Simulation summary

## orthorhombic LiAlTe2 [Pna2_1, orthorhombic]
hybrid DFT (HSE06) results
computed smallest valence-to-conduction band separation at the same k-point: 3.31 eV
computed electronic band gap E_g with SOC included: 2.89 eV
theoretical density: 3.99 g/cm³
energy relative to competing phases: -53 meV/atom